Calculated properties

[rev-vdW-DF2] CH2CCHCCH2 adsorbed on Al/Ni-terminated NiAl(110): shortest C-Ni distance (adsorbate C, surface Ni) = 2.04 Å, shortest C-Al distance (adsorbate C, surface Al) = 2.00 Å, internal C-C bond length of the adsorbate = 1.44 Å
[rev-vdW-DF2] Mo(CO)₆ on clean Ni(111), coverage 1.20 × 10¹⁴ cm⁻², molecular state (remark: at best metastable, as a reacted form is lower in r2SCAN+rVV10): shortest adsorbate–surface C–Ni distance = 1.82 Å
[rev-vdW-DF2] CH3CCH2 adsorbed on Ni-terminated δ-Ni2Si(100) (axes b < a < c): shortest C-Ni distance (adsorbate C, surface Ni) = 2.08 Å, shortest C-Si distance (adsorbate C, surface Si) = 1.91 Å, length of the longest C-H bond within the adsorbed species = 1.10 Å, length of the longest C-C bond within the adsorbed species = 1.51 Å